DFT results

- pristine Ru(10-10), reaction Ru(EtCp)2 → C14H17Ru* + H* (by C-H scission; Ru(EtCp)2 = bis(ethylcyclopentadienyl)ruthenium), surface cell area 0.92 nm²: r2SCAN+rVV10 (remark: crowded by its periodic images; its electronic state is in doubt; r2SCAN+rVV10's magnetism here may be an artefact) d_TS(C–H) of the bond cleaved in the reaction 1.52 Å, lower bound on the saddle-point imaginary frequency 907 cm⁻¹, zero-point correction to the TS energy referenced to the separated reactants -0.38 eV
- pristine W(110), reaction CHO2* + H2 → HCOOH + H* at a full inhibitor layer of HCOOH (bound by HCOOH → CHO2* + ½ H2; 7.4 per nm²), 1.48 nm² supercell, gas pressure 10 Pa: transition-state theory on rev-vdW-DF2//r2SCAN+rVV10 (remark: r2SCAN+rVV10 missed its lab check on layers' densities and losses; a higher saddle may lie on the way; the loss may only thin the layer) log10(net TOF / s⁻¹) at 150 °C, without competing reactions -14.1, log10(net TOF / s⁻¹) at 250 °C, without competing reactions -9.9, log10(net TOF / s⁻¹) at 350 °C, without competing reactions -7.1, log10(net TOF / s⁻¹) at 450 °C, without competing reactions -5.2
- bare a-Al2O3, reaction RuCp2 → Ru(C5H5)* + C5H5* (RuCp2 = bis(cyclopentadienyl)ruthenium), surface cell area 1.11 nm²: r2SCAN+rVV10 (remark: this method missed its lab check on barriers; a lower path may exist; includes a rearrangement of the surface; one patch of a glass that a learned potential made) ΔE‡ (from the adsorbed state) 2.62 eV
- bare Cu(111), reaction AlHMe2 → AlMe2* + H* (AlHMe2 = hydridodimethylaluminium) at a full inhibitor layer of butanethiol (bound by BuSH → C4H9S* + ½ H2; 6.1 per nm²), 1.48 nm² cell: rev-vdW-DF2//r2SCAN+rVV10 (remark: not checked against measurements) E(adsorbed products) − E(separated reactants) 0.81 eV